Q: What does transition-state theory on HSE06-D3(BJ)//r²SCAN+rVV10 give for the reaction O-H* + Hf(NMe2)4 → O-Hf(NMe2)3* + HNMe2 (Hf(NMe2)4 = tetrakis(dimethylamido)hafnium) at a full inhibitor layer of acetic acid (bound by AcOH + OH* → C2H3O2* + H2O; 3.4 per nm²) on amorphous SiO₂ surface bearing 4.1 OH groups per nm² (1.45 nm² supercell, gas pressure 10 Pa) (remark: not checked against measurements; from a constrained structure, not a true saddle; one patch of a glass that a learned potential made; the slab has a lower form; with estimated vibrations)?
A: The log10 of the net rate per site in s⁻¹, ignoring competing reactions (150 °C) is -9.8, the log10 of the net rate per site in s⁻¹, ignoring competing reactions (250 °C) is -9.0 and the log10 of the net rate per site in s⁻¹, ignoring competing reactions (350 °C) is -8.4.

Q: What does transition-state theory on HSE06-D3(BJ)//r²SCAN+rVV10 give for the reaction O-H* + MoOCl4 → O-MoOCl3* + HCl at a full inhibitor layer of acetylacetone (enol) (bound by Hacac + OH* → C5H7O2* + H2O; 3.6 per nm²), less one molecule per cell, on amorphous Al₂O₃ surface bearing 7.2 OH groups per nm² (1.11 nm² supercell, gas pressure 10 Pa) (remark: not checked against measurements; from a constrained structure, not a true saddle; its electronic state is in doubt; one patch of a glass that a learned potential made; the slab has a lower form; with estimated vibrations)?
A: The log10 of the net rate per site in s⁻¹, ignoring competing reactions (250 °C) is 4.1, the log10 of the net rate per site in s⁻¹, ignoring competing reactions (400 °C) is 3.8 and the log10 of the net rate per site in s⁻¹, ignoring competing reactions (550 °C) is 3.2.

Q: What does transition-state theory on optB88-vdW//r²SCAN+rVV10 give for the reaction Mo(CO)6 → Mo(CO)5* + CO* at a full inhibitor layer of trimethylamine (bound by NMe3 → C3H8N* + ½ H2; 3.4 per nm²), less one molecule per cell, on bare W(110) (1.48 nm² cell, gas at 10 Pa) (remark: not checked against measurements; an upper limit; the inhibitors move aside, over an unknown barrier; with estimated vibrations)?
A: The log10 of the net rate per site in s⁻¹, ignoring competing reactions (150 °C) is 4.2, the log10 of the net rate per site in s⁻¹, ignoring competing reactions (250 °C) is 4.2 and the log10 of the net rate per site in s⁻¹, ignoring competing reactions (350 °C) is 4.1.

Task: estimate the transition-state theory on optB88-vdW//r²SCAN+rVV10 result for the reaction RuCpEt(CO)2 → Ru(C5H5)Et(CO)* + CO* (RuCpEt(CO)2 = dicarbonyl(cyclopentadienyl)(ethyl)ruthenium) at a full inhibitor layer of bis(dimethylamino)dimethylsilane (bound by SiMe2(NMe2)2 → SiC6H17N2* + ½ H2; 1.9 per nm²), less one molecule per cell, on Ru(0001) (clean surface) (1.57 nm² supercell, gas pressure 10 Pa) (remark: not checked against measurements; an unconfirmed saddle; with estimated vibrations).
Answer: log10 of the net rate per site in s⁻¹, ignoring competing reactions (150 °C) 4.2, log10 of the net rate per site in s⁻¹, ignoring competing reactions (250 °C) 4.2 and log10 of the net rate per site in s⁻¹, ignoring competing reactions (350 °C) 4.1

Q: What does transition-state theory on ωB97M-V//r²SCAN+rVV10 give for the reaction O-H* + Hf(NMe2)4 → O-Hf(NMe2)3* + HNMe2 (Hf(NMe2)4 = tetrakis(dimethylamido)hafnium) at a full inhibitor layer of (dimethylamino)trimethylsilane (bound by SiMe3(NMe2) + H* → SiC3H9* + C2H7N; 2.5 per nm²) on amorphous HfO2 with 6.7 OH per nm² (1.19 nm² cell, gas at 10 Pa) (remark: not checked against measurements; a surface atom is drawn up, over an unknown barrier; one patch of a glass that a learned potential made; the top may be a constrained point on the way into the layer; with estimated vibrations)?
A: The log10 of the net rate per site in s⁻¹, ignoring competing reactions (150 °C) is -13.2, the log10 of the net rate per site in s⁻¹, ignoring competing reactions (250 °C) is -11.8 and the log10 of the net rate per site in s⁻¹, ignoring competing reactions (350 °C) is -10.7.

Q: What does transition-state theory on HSE06-D3(BJ)//r²SCAN+rVV10 give for the reaction N-H* + Hf(MeCp)2Me2 → N-Hf(MeCp)Me2* + MeCpH (Hf(MeCp)2Me2 = dimethylbis(methylcyclopentadienyl)hafnium) on amorphous Si₃N₄ with surface densities of 4.3 NH₂ and 4.3 NH per nm² (2.33 nm² supercell, gas pressure 10 Pa) (remark: r2SCAN+rVV10 missed its lab check on sticking probabilities; its edge-sharing tetrahedra may be unusually reactive; one patch of a glass that a learned potential made; the slab has a lower form; with estimated vibrations)?
A: The log10 of the net rate per site in s⁻¹, ignoring competing reactions (150 °C) is -13.6, the log10 of the net rate per site in s⁻¹, ignoring competing reactions (250 °C) is -11.7, the log10 of the net rate per site in s⁻¹, ignoring competing reactions (350 °C) is -10.3 and the log10 of the net rate per site in s⁻¹, ignoring competing reactions (450 °C) is -9.3.

Q: What does transition-state theory on optB88-vdW//r²SCAN+rVV10 give for the reaction [C4H9S]* + MoF6 → F* + [C4H9S]MoF5* at a full inhibitor layer of butanethiol (bound by BuSH → C4H9S* + ½ H2; 5.6 per nm²) on TiN(100) (clean surface) (1.78 nm² supercell, gas pressure 10 Pa) (remark: not checked against measurements; from a constrained structure, not a true saddle; in the adsorbed product the ligand only bridges to the surface; its electronic state is in doubt; other bonds change too; the adsorbed precursor is ionized, so this holds only at about one per cell; the reference layer relaxed to a lower form; the top may be a constrained point on the way into the layer; with estimated vibrations)?
A: The log10 of the net rate per site in s⁻¹, ignoring competing reactions (250 °C) is -9.7, the log10 of the net rate per site in s⁻¹, ignoring competing reactions (400 °C) is -7.5 and the log10 of the net rate per site in s⁻¹, ignoring competing reactions (550 °C) is -8.2.

Q: What does transition-state theory on HSE06-D3(BJ)//r²SCAN+rVV10 give for the reaction HfCl4 → HfCl3* + Cl* at a full inhibitor layer of bis(dimethylamino)dimethylsilane (bound by SiMe2(NMe2)2 + H* → SiC4H12N* + C2H7N; 1.4 per nm²) on Cu2O(100) with 5.6 bridging OH per nm² (a model of copper's native oxide) (1.43 nm² cell, gas at 10 Pa) (remark: not checked against measurements; in the adsorbed product the ligand only bridges to the surface; no saddle was found; the product can fall back, so it assumes a further step that takes 1 s; the products lie above the transition state; with estimated vibrations)?
A: The log10 of the net rate per site in s⁻¹, ignoring competing reactions (150 °C) is -4.5, the log10 of the net rate per site in s⁻¹, ignoring competing reactions (250 °C) is -3.4 and the log10 of the net rate per site in s⁻¹, ignoring competing reactions (350 °C) is -2.9.